DFT results

Task: estimate the HSE06 result for AgCuIn2 (space group I4/mmm).
Answer: average DOS within approximately ±0.2 eV of the Fermi level 0.272 states/eV per atom and average band velocity magnitude at EF 12.70 10⁵ m/s

Task: estimate the PBEsol+SOC result for the Ti-Ir-Au compound Ti4IrAu (space group No. 123).
Answer: average DOS within approximately ±0.2 eV of the Fermi level 0.503 states/eV per atom

Q: What does r2SCAN-L give for the Ru-Cu-Al compound Ru3CuAl2 (space group No. 156) (in the Ag3CuAl2 lattice)?
A: The average DOS within approximately ±0.2 eV of the Fermi level is 0.967 states/eV per atom.

Q: What does r2SCAN give for the Ta-Zr-W compound Ta3ZrW2 (space group No. 123)?
A: The average DOS within approximately ±0.2 eV of the Fermi level is 0.933 states/eV per atom.

Task: estimate the PBEsol result for the tantalum vanadium nitride Ta3V3N4 (space group No. 99).
Answer: average DOS within approximately ±0.2 eV of the Fermi level 0.474 states/eV per atom, polycrystalline shear modulus in the Voigt-Reuss-Hill approximation 140.9 GPa, Young's modulus (Voigt–Reuss–Hill average) 367.2 GPa, elastic stiffness constant C11 553.0 GPa, elastic stiffness constant C12 230.2 GPa and elastic stiffness constant C13 176.7 GPa

Q: What does PBEsol+SOC give for Hf2VS2Se4 (space group P3m1) (on the lattice of Hf2ZrS2Se4)?
A: The average DOS within approximately ±0.2 eV of the Fermi level is 0.446 states/eV per atom, the maximum site-projected spin moment is 1.360 μB and the maximum absolute site-resolved orbital moment m_orb is 0.031 μB.

Task: estimate the PBEsol result for W2AgRh (space group Pmm2) (on the lattice of W2IrRh).
Answer: average DOS within approximately ±0.2 eV of the Fermi level 0.653 states/eV per atom, average band velocity magnitude at EF 4.065 10⁵ m/s, direction-averaged ωp 4.928 eV and directionally averaged resistivity–mean free path product 9.800 10⁻¹⁶ Ω m²

Q: What does SOGGA give for WTi3CN (space group No. 44)?
A: The average DOS within approximately ±0.2 eV of the Fermi level is 0.437 states/eV per atom.

Task: estimate the HSE06 result for the Sc-Pt-Ga compound ScPt2Ga4 (space group No. 166).
Answer: average DOS within approximately ±0.2 eV of the Fermi level 0.165 states/eV per atom

Q: What does HSE06 give for the cobalt aluminum germanide Co2AlGe2 (space group No. 164) (+2% (0001) biaxial strain, out-of-plane dimension fixed)?
A: The average DOS within approximately ±0.2 eV of the Fermi level is 0.255 states/eV per atom, the strain energy per atom is 8.939 meV/atom and the average in-plane stress (σxx + σyy)/2 (tensile > 0) is 5.397 GPa.

Q: What does r2SCAN give for LaYCu2In6 (space group Amm2)?
A: The average DOS within approximately ±0.2 eV of the Fermi level is 0.259 states/eV per atom.

Q: What does rev-vdW-DF2 give for TaNb (space group Fd-3m)?
A: The average DOS within approximately ±0.2 eV of the Fermi level is 1.416 states/eV per atom and the average band velocity magnitude at EF is 5.400 10⁵ m/s.

Task: estimate the PBEsol result for NiAs-type titanium monoarsenide (shear strain of +4.5% between the [11-20] and [1-100] directions).
Answer: average DOS within approximately ±0.2 eV of the Fermi level 0.790 states/eV per atom, average band velocity magnitude at EF 3.013 10⁵ m/s, direction-averaged ωp 3.397 eV, directionally averaged resistivity–mean free path product 13.50 10⁻¹⁶ Ω m², strain energy per atom 5.785 meV/atom and tangential stress 2.430 GPa

Q: What does r2SCAN give for the Nb-Pt-Al compound NbPt2Al3 (space group No. 123)?
A: The average DOS within approximately ±0.2 eV of the Fermi level is 0.395 states/eV per atom, the direction-averaged ωp is 4.362 eV, the unscreened plasma energy in the basal plane is 4.161 eV, the ħω_p,c is 4.738 eV, the directionally averaged resistivity–mean free path product is 15.19 10⁻¹⁶ Ω m² and the ρ0λ within the basal plane is 15.16 10⁻¹⁶ Ω m².

Q: What does optB86b-vdW give for the yttrium platinum boride YPt6B2 (space group No. 191) (in the CaPt6B2 lattice)?
A: The average DOS within approximately ±0.2 eV of the Fermi level is 0.291 states/eV per atom.

Q: What does r2SCAN+SOC give for TaW3 (space group Immm)?
A: The average DOS within approximately ±0.2 eV of the Fermi level is 0.333 states/eV per atom and the average band velocity magnitude at EF is 7.544 10⁵ m/s.

Q: What does r2SCAN+rVV10 give for Ni3Si (space group Pm-3m)?
A: The average DOS within approximately ±0.2 eV of the Fermi level is 0.542 states/eV per atom, the average band velocity magnitude at EF is 1.584 10⁵ m/s, the direction-averaged ωp is 1.987 eV and the directionally averaged resistivity–mean free path product is 22.56 10⁻¹⁶ Ω m².

Q: What does PBEsol+SOC give for the Hf-Nb-Fe compound HfNbFe (space group No. 74) (in the TaNbFe lattice)?
A: The average DOS within approximately ±0.2 eV of the Fermi level is 0.817 states/eV per atom.

Q: What does r2SCAN give for ZrHfN2 (space group Pmmn)?
A: The average DOS within approximately ±0.2 eV of the Fermi level is 0.296 states/eV per atom, the polycrystalline shear modulus in the Voigt-Reuss-Hill approximation is 167.8 GPa, the Young's modulus (Voigt–Reuss–Hill average) is 418.1 GPa, the Voigt-Reuss-Hill Poisson ratio ν_VRH is 0.246, the polycrystalline longitudinal elastic wave velocity vl is 6.890 km s⁻¹ and the transverse sound velocity vt of the polycrystalline aggregate is 4.000 km s⁻¹.

Task: estimate the r2SCAN+rVV10 result for the V-Pt compound V4Pt (space group No. 12).
Answer: average DOS within approximately ±0.2 eV of the Fermi level 1.019 states/eV per atom

Task: estimate the r2SCAN result for Ga3AsSb2 (space group P3m1).
Answer: average DOS within approximately ±0.2 eV of the Fermi level 0.021 states/eV per atom

Task: estimate the PBEsol result for Al2AsSb (space group No. 129) (remark: doubtful).
Answer: average DOS within approximately ±0.2 eV of the Fermi level 0.369 states/eV per atom

Q: What does HSE06 give for CoNiZnSn (space group F-43m)?
A: The average DOS within approximately ±0.2 eV of the Fermi level is 0.222 states/eV per atom, the spin polarisation near the Fermi level is -3.74 % and the maximum site-projected spin moment is 1.776 μB.

Q: What does rVV10 give for the nickel selenide Ni2Se (space group No. 63)?
A: The average DOS within approximately ±0.2 eV of the Fermi level is 1.212 states/eV per atom.

Task: estimate the HISS+SOC result for TiPdPtIn (space group F-43m).
Answer: average DOS within approximately ±0.2 eV of the Fermi level 0.522 states/eV per atom and average band velocity magnitude at EF 4.305 10⁵ m/s

Task: estimate the PBEsol result for Mg2ScNi3 (space group P4/mmm).
Answer: average DOS within approximately ±0.2 eV of the Fermi level 0.597 states/eV per atom

Task: estimate the LDA result for Mn5Fe (space group P-62m).
Answer: average DOS within approximately ±0.2 eV of the Fermi level 1.241 states/eV per atom

Q: What does r2SCAN give for the Mg-Pt-In compound MgPt2In (space group No. 139) (+3% (001) biaxial strain, out-of-plane dimension fixed)?
A: The average DOS within approximately ±0.2 eV of the Fermi level is 0.381 states/eV per atom, the average band velocity magnitude at EF is 7.449 10⁵ m/s, the strain energy per atom is 28.58 meV/atom and the average in-plane stress (σxx + σyy)/2 (tensile > 0) is 8.352 GPa.

Task: estimate the LDA result for CoAl4 (space group I4/mmm).
Answer: average DOS within approximately ±0.2 eV of the Fermi level 0.427 states/eV per atom

Task: estimate the mTASK result for Zr2RuN3 (space group P-3m1) (on the lattice of Zr2NbN3).
Answer: average DOS within approximately ±0.2 eV of the Fermi level 0.296 states/eV per atom

Q: What does PBEsol+D3(BJ) give for the calcium bismuth antimonide Ca2BiSb2 (space group No. 71) ((100) plane strained biaxially by +2.4%)?
A: The average DOS within approximately ±0.2 eV of the Fermi level is 0.413 states/eV per atom, the strain energy per atom is 6.353 meV/atom and the average in-plane stress (σxx + σyy)/2 (tensile > 0) is 1.482 GPa.

Task: estimate the WC result for Ni3Ag (space group Pm-3m).
Answer: average DOS within approximately ±0.2 eV of the Fermi level 1.411 states/eV per atom, average band velocity magnitude at EF 2.416 10⁵ m/s, spin polarisation near the Fermi level -69.03 % and maximum site-projected spin moment 0.532 μB